{"compound": "Zr2NbSe3Te2S", "space_group": "Cm, #8", "method": "rev-vdW-DF2", "calculated band gap E_g [eV]": 0.00}
{"compound": "MnRu2", "space_group": "P-3m1, #164", "method": "HISS", "remark": "not the ground state", "calculated band gap E_g [eV]": 0.00}